{"compound": "amorphous Si3N4 with 4.3 NH2 and 4.3 NH per nm²", "system": "Ru atom (in a molecule with no bond to the surface; bonded to 10 C) of intact adsorbed Ru(EtCp)2, coverage 0.86 per nm²", "method": "r²SCAN on r²SCAN+rVV10 geometries", "remark": "one small patch, and a learned potential made the glass; the surface is metastable, as it has a lower form", "ground-state QTAIM charge of Ru [e]": 0.57, "atoms-in-molecules (AIM) charge on Ru with the core vacancy present and its charge counted [e]": 0.35, "screening electrons gained by the adsorbate with the core hole (Bader count, which overstates charge transfer)": 0.07}
{"compound": "Al₃Nb", "space_group": "I4/mmm, no. 139", "system": "vacancy-assisted Ru migration, starting from Ru_Al + V_Al, lowest-energy pair with Ru moved to the Nb site", "method": "r2SCAN", "net Bader charge of the Ru atom in the transition state [e]": -1.64, "magnetic moment of Ru at the transition state [Bohr magnetons]": 0, "defect relaxation volume in the saddle-point configuration [Å^3]": -4.8, "shortest Ru-Al interatomic distance at the saddle point [Å]": 2.57, "shortest Ru-Nb interatomic distance at the saddle point [Å]": 2.65}
{"compound": "pristine Ru(0001)", "system": "surface Ru atom (bonded to 9 Ru, and to 2 C of the adsorbate; 0.1 Å above the adsorbate-free surface's top heavy atom; one of 2 alike) beside intact adsorbed RuCp2, surface concentration Γ = 0.99 nm⁻²", "method": "r²SCAN on r²SCAN+rVV10 geometries", "remark": "partly dissociated, with a bond stretched by over 18%", "ground-state QTAIM charge of Ru [e]": 0.07, "atoms-in-molecules (AIM) charge on Ru with the core vacancy present and its charge counted [e]": -0.22}
{"compound": "Ru atom inserted into amorphous WO₃", "system": "in the +1 charge state, mean over the most stable site of each cell", "method": "r2SCAN", "remark": "a learned potential made the glass; charge or spin leaves the guest in some cells", "Bader partial charge of ruthenium [e]": 1.48, "total magnetization [Bohr magnetons]": 1}
{"compound": "an extra Ru atom in amorphous MgAl2O4", "system": "charge 0, mean over cells", "method": "r2SCAN", "remark": "a learned potential made the glass", "Q_Bader(Ru) at the initial minimum of the migration path [e]": -0.27, "total spin magnetic moment at the initial NEB endpoint [Bohr magnetons]": 0.0, "d_min(Ru–X), X = any atom, migration initial state [Å]": 2.10, "strain energy of the glass in the initial state of migration [eV]": 1.67}
{"compound": "Cu", "space_group": "Fm-3m, no. 225", "system": "cleavage fracture on a (111) plane decorated with Ru_Cu substitutional defects, Ru coverage 9.04 atoms nm⁻² or 1 per 2 primitive 1×1 cells of the plane, no net cell charge, cut through a 2.06 Å interlayer gap, Ru embedded in the bulk before separation", "method": "r2SCAN", "partial charge on ruthenium from Bader analysis [e]": -0.19, "nearest Ru–Cu separation [Å]": 2.527, "expansion perpendicular to the sheet [Å]": 0.18}